Computed values

gas-phase ion-pair formation e⁻ + SiMe(OH)3 → Si(OH)3⁺ + CH3⁻ + e⁻ by B2GP-PLYP-D3(BJ)//ωB97X-D3(BJ) (remark: not checked against measurements) -> thermochemical threshold energy at 0 K 10.78 eV
gas-phase electron-impact dissociative ionization TaF + e⁻ → Ta⁺ + F + 2e⁻ by ωB97M-V//ωB97X-D3(BJ) (remark: not checked against measurements; an atom's spin-orbit lowering may be too small) -> thermochemical threshold energy at 0 K 13.62 eV
the gas-phase dissociative ionization e⁻ + TeI → Te⁺ + I + 2 e⁻ by B2GP-PLYP-D3(BJ)//ωB97X-D3(BJ) (remark: not checked against measurements) -> thermochemical threshold energy at 0 K 10.67 eV
gas-phase dissociative ionization e⁻ + SiI(OMe)3 → SiI(OMe)2⁺ + OCH3 + 2 e⁻ by ωB97M-V//ωB97X-D3(BJ) (remark: not checked against measurements) -> thermochemical threshold energy at 0 K 11.57 eV
the gas-phase dissociative ionization e⁻ + TiCl4(SMe2) → TiCl4 + Me2S⁺ + 2 e⁻ by r²SCAN-D4//ωB97X-D3(BJ) (remark: not checked against measurements) -> thermochemical threshold energy at 0 K 8.90 eV
gas-phase dissociative electron attachment e⁻ + SiH2(SMe) → SiH(SMe)⁻ + H by r²SCAN-D4//ωB97X-D3(BJ) (remark: not checked against measurements) -> thermochemical threshold energy at 0 K 1.53 eV
the gas-phase dissociative ionization e⁻ + ZnMe2(NHMe2) → ZnMe2⁺ + HNMe2 + 2 e⁻ by r²SCAN-D4//ωB97X-D3(BJ) (remark: not checked against measurements) -> thermochemical threshold energy at 0 K 9.16 eV
the gas-phase dissociative electron attachment e⁻ + WO2Me → W(O)Me⁻ + O by ωB97M-V//ωB97X-D3(BJ) (remark: not checked against measurements) -> thermochemical threshold energy at 0 K 5.92 eV
the gas-phase dissociative ionization e⁻ + HNEtMe → CH2NHMe + CH3⁺ + 2 e⁻, parent molecule: ethylmethylamine by PBE0-D3(BJ)//ωB97X-D3(BJ) -> thermochemical threshold energy at 0 K 13.33 eV
gas-phase dissociative ionization e⁻ + AsH(NMe2) → As(NMe2)⁺ + H + 2 e⁻ by ωB97M-V//ωB97X-D3(BJ) (remark: not checked against measurements) -> thermochemical threshold energy at 0 K 9.75 eV
gas-phase ion-pair formation e⁻ + WCp(NO) → W(NO)⁺ + Cp⁻ + e⁻ by ωB97M-V//ωB97X-D3(BJ) (remark: not checked against measurements; a ground state's spin is unsure; spin-contaminated) -> thermochemical threshold energy at 0 K 10.45 eV
gas-phase dissociative ionization e⁻ + InMe2Br → InMe2 + Br⁺ + 2 e⁻ by CCSD(T)//ωB97X-D3(BJ) (remark: not checked against measurements) -> thermochemical threshold energy at 0 K 15.47 eV
the gas-phase ion-pair formation e⁻ + Si2H5Cl → Si2H5⁺ + Cl⁻ + e⁻, parent molecule: chlorodisilane by B2GP-PLYP-D3(BJ)//ωB97X-D3(BJ) (remark: not checked against measurements) -> thermochemical threshold energy at 0 K 8.50 eV
the gas-phase dissociative ionization e⁻ + SiH3(OiPr) → SiH3 + OiPr⁺ (rearranged) + 2 e⁻ by B2GP-PLYP-D3(BJ)//ωB97X-D3(BJ) (remark: not checked against measurements) -> thermochemical threshold energy at 0 K 10.36 eV
gas-phase EI fragmentation pathway FeBr2(CO)2 + e⁻ → FeBr(CO)2 + Br⁺ + 2e⁻ by B2GP-PLYP-D3(BJ)//ωB97X-D3(BJ) (remark: not checked against measurements; a ground state's spin is unsure; spin-contaminated) -> thermochemical threshold energy at 0 K 14.42 eV
the gas-phase dissociative electron attachment e⁻ + GaMe(NMe2)2 → Ga(NMe2)2⁻ + CH3 by ωB97M-V//ωB97X-D3(BJ) (remark: not checked against measurements) -> thermochemical threshold energy at 0 K 1.63 eV